Within r2SCAN+rVV10, the antipolar Pbca phase of HfO2 with Er substituted on 6.25% of the cation sites and 1.56% of the O sites vacant for charge compensation (stress-free, one quasi-random Hf30Er2O63 cell) is found to have a mean Bader charge on Er atoms of 2.22 e, a mean Bader charge on Hf atoms of 2.73 e and a mean Bader charge on O atoms of -1.37 e.

Within HSE06 on r2SCAN+rVV10 geometries, the Mg–Hf pair replacing two host Al atoms at the 180° domain wall lying in the (10-10) plane of wurtzite (P6_3mc) AlN (the zigzag inversion boundary IDB*, charge 0, defect at (0.333, 0.667, 0) and (-0.667, -0.333, 0) of the non-polar parent's cell, one defect per 93 Å² of wall) (remark: not checked against measurements) is found to have a defect-to-DW binding energy (positive means attraction) of 0.070 eV and an abs(E_domain 1 − E_domain 2) of the defect of 0.000 eV.

a two-atom system of uncharged Na and Ru in free space (lowest electronic state found, spin-unrestricted) was studied in scalar-relativistic PBE0 (remark: unlike r2SCAN's), where its N↑ − N↓ at 0.6 Å separation equals 3.

An In atom (bonded to 7 O; 2.79 Å from the defect) at interstitial H (charge +1; as a hydroxyl; nearest metals In at 2.5 Å, In at 2.5 Å, In at 2.7 Å, In at 2.8 Å and In at 2.9 Å) in amorphous In2O3 was studied in r²SCAN (remark: such values missed their lab check, which had only other elements; a learned potential made the glass), where its QCC C_Q for In-115 equals -143 MHz and its EFG asymmetry parameter η equals 0.40.